At the r2SCAN level, Zn2TiMoN4 (space group P63mc) shows a formation enthalpy of -0.7 eV per atom.

At the r²SCAN+rVV10 level, Mn2GeVTe2 (space group Cmcm) shows a V/N of 21 Å³ per atom.